First-principles data

* BaCaMgSb2 (Cmc21, No. 36), mobile electrons: r²SCAN+SOC (remark: The undoped crystal's own electrons and holes change the coefficient by 10 μV/K or more up to 10¹⁸ per cm³ at 600 K and up to 10¹⁹ at 900 K, and the second set's often at heavier doping and lower temperature too. Those values hang on the gap, and on giving electrons and holes the same relaxation time. r2SCAN usually makes a gap too narrow. HSE06 gives these bands a gap of 0.64 eV) thermopower S with 1e+18 carriers/cm³ at 600 K -447 μV K⁻¹, thermopower S with 1e+19 carriers/cm³ at 600 K -280 μV K⁻¹, thermopower S with 1e+20 carriers/cm³ at 600 K -114 μV K⁻¹
* tetragonal Ba$_{4}$In$_{2}$Te$_{2}$Se$_{5}$ (P4/mbm, no. 127): r²SCAN+rVV10 and r²SCAN strongest IR peak position 98 1/cm, absolute infrared intensity of the most intense band 386 km/mol, IR intensity summed over all modes 2417 km/mol, highest LO frequency of the IR-active modes 239 1/cm
* monoclinic Sr$_{3}$Ga$_{2}$N$_{4}$ (C2/c, no. 15): r²SCAN maximum phonon frequency 650 1/cm, highest long-wavelength LO phonon frequency ω$_{LO}$ 650 1/cm, centroid of the phonon DOS 283 1/cm, Debye temperature θ$_{D}$ from the average phonon frequency 544 K, largest phonon DOS gap 12 1/cm, E$_{ZPE}$ 52.7 meV per atom
* orthorhombic nickel chromate (NiCrO$_{4}$) (Cmcm, no. 63), calculated at 300 K: r²SCAN+U ω at 50% κ$_{ph}$ accumulation (100 nm grains) 105 1/cm, ω at 90% κ$_{ph}$ accumulation (100 nm grains) 220 1/cm
* rhombohedral CdAlSbTe (R3m, no. 160), holes: r²SCAN+SOC thermopower S with 1e+18 carriers/cm³ at 300 K 362 μV K⁻¹, thermopower S with 1e+19 carriers/cm³ at 300 K 189 μV K⁻¹, thermopower S with 1e+20 carriers/cm³ at 300 K 94 μV K⁻¹, thermopower S with 1e+21 carriers/cm³ at 300 K 29 μV K⁻¹
* orthorhombic BaCr$_{2}$S$_{4}$ (Pmmn, no. 59), calculated at 600 K: r²SCAN median group velocity of heat-carrying phonons along the direction of lowest thermal conductivity 2.1 km/s, median phonon lifetime (heat-carrying modes, minimum-κ direction) 9.4 ps
* NaH6TeO6F (R3): r²SCAN+rVV10 and r²SCAN highest thickness-shear piezoelectric coupling K² 1.4 %, highest e$_{31}$,f under substrate clamping 0.25 C/m², maximum energy harvesting figure of merit 1.1 GPa
* β-Cu2HgI4 (I-42m): r²SCAN+rVV10 shortest Cu–I distance 2.60 Å, shortest Hg–I distance 2.83 Å
* rhombohedral ScRhF$_{6}$ (R$\bar{3}$, no. 148): r²SCAN root-mean-square displacement of Sc along one axis at 0 K 0.042 Å, root-mean-square displacement of Rh along one axis at 0 K 0.033 Å, root-mean-square displacement of F along one axis at 0 K 0.063 Å
* tetragonal dizirconium silicide (Zr$_{2}$Si) (I4/mcm, no. 140): r²SCAN root-mean-square displacement of Zr along one axis at 298 K 0.061 Å, root-mean-square displacement of Si along one axis at 298 K 0.067 Å
* rhombohedral K$_{4}$ZnAs$_{2}$ (R$\bar{3}$m, no. 166): r²SCAN and r²SCAN+rVV10 low-frequency dielectric constant 7.7
* zinc-blende magnesium telluride: HSE06 optical dielectric constant 4.99, index of refraction 2.23, optical anisotropy Δn 0.000, below-bandgap Fresnel reflectance 0.146, high-frequency polarizability α$_{∞}$ 9.10 Å³ per formula unit
* scheelite-type sodium periodate (I4$_{1}$/a, no. 88): r²SCAN root-mean-square displacement of Na along one axis at 0 K 0.074 Å, root-mean-square displacement of I along one axis at 0 K 0.038 Å, root-mean-square displacement of O along one axis at 0 K 0.065 Å
* tetragonal ordered Al$_{2}$CSe$_{0.5}$S$_{0.5}$ (I$\bar{4}$, no. 82): r²SCAN (remark: signs depend on the cell's orientation) bare electronic contribution to r$_{63}$ 1.01 pm/V, bare electronic contribution to r$_{41}$ 1.07 pm/V, bare electronic contribution to r$_{13}$ -0.05 pm/V, bare electronic contribution to r$_{51}$ -0.05 pm/V
* Ba2Cu2O5 (Pna21): r²SCAN highest LO frequency of the IR-active modes 683 1/cm
* tetragonal ZnBeSe$_{2}$ (I$\bar{4}$2d, no. 122), electrons: HSE06+SOC thermopower S with 1e+18 carriers/cm³ at 300 K -408 μV K⁻¹, thermopower S with 1e+19 carriers/cm³ at 300 K -219 μV K⁻¹, thermopower S with 1e+20 carriers/cm³ at 300 K -80 μV K⁻¹, thermopower S with 1e+21 carriers/cm³ at 300 K -33 μV K⁻¹